MACE-MPA-0 (machine-learned potential) gives the cobalt nickel silicide Co₃Ni₂Si₁₀ (space group I4/mmm) ((110) plane strained biaxially by -0.8%) a mean atomic volume of 13.0 Å3/atom.
PET-OMAD-S (machine-learned potential) predicts that the titanium boride Ti₂B (space group Fd3̄m) has a mean atomic volume of 14.1 Å3/atom.